Calculations on the band of the O-H stretch of OH bonded to Si and Y (one mode per cell) at the reacting site before the step Y-O-H* + HfCl4 → Y-O-HfCl3* + HCl (earlier: YCp3 binds at O-H and loses Cp as CpH, then H2O replaces the grafted group's Cp with OH, releasing CpH (twice)) on α-cristobalite SiO$_2$(101) surface with 4.9 single silanol groups per nm² (cell area 1.6 nm²) with rev-vdW-DF2 (remark: such values missed their lab check in r2SCAN+rVV10; one OH had gained or lost an atom beforehand, which the equation doesn't show) yield a harmonic wavenumber of 3702 cm-1.